DFT results

Compound	Space group	Method	Remark	Bulk modulus [GPa]
CaScP	P4/nmm, tetragonal	PET-MAD-S 1.6 (machine-learned potential)	-	67
Ca₂Rh₃Zn	R-3m, rhombohedral	PET-MAD-S 1.6 (machine-learned potential)	-	119
M-YTaO4	C2/c	PET-OMAD-S (machine-learned potential)	-	159
ScTi₅	P-62m, hexagonal	PET-MAD-S 1.6 (machine-learned potential)	-	91
Zr₂VC₃	Immm, orthorhombic	PET-MAD-S 1.6 (machine-learned potential)	-	231
CaSiTeO₆	P-6c2, hexagonal	DFT-PBEsol	-	123
PtTiCu₂	Cmmm, orthorhombic	EAM (force field)	doubtful: it relaxed to a cell whose proportions differ from the given one's by over 8%	151
Ti₂WRu	Fm-3m, cubic	hybrid DFT (HSE06)	-	223